Computed values

Formula, Space group, Case, Method, Bulk modulus [GPa]
TaWV2C4, C2/m, on the lattice of ZrWV2C4, r2SCAN, 269
Na5InF8, C2/m, -, PET-MAD-S 1.6 (machine-learned potential), 41